Simulation summary

Calculations on a Br-for-S substitution (site 2 of 6) in KP$_2$BiS$_6$ in P2$_1$, monoclinic (1 in 24) with DFT-PBEsol (remark: doubtful: it relaxed to a cell whose proportions differ from the given one's by over 8%) yield a net spin magnetic moment per cell of 1 Bohr magnetons and a largest atomic spin magnetic moment of 0.186 Bohr magnetons.
Calculations on a Hf-for-La substitution in Sr$_2$La$_2$O$_5$ in Cmce, orthorhombic (1 in 8) with DFT-r2SCAN yield a net spin magnetic moment per cell of 1 Bohr magnetons and a largest atomic spin magnetic moment of 0.131 Bohr magnetons.
With DFT-r2SCAN, we obtain for Ba substituting for Sr in Sr2CaPt7Si2 in C2/m (1 in 6) a unit-cell parameter a of 9.725 Å, a b of 5.618 Å, a c of 8.886 Å, an average distance from the impurity site to the 16 nearest atoms of 3.389 Å and a change in cell volume per atom of 0.717 %.
With PBEsol+D3(BJ), we obtain for LiBeAs in P6$_3$mc, hexagonal a computed energy band gap of 1.40 eV.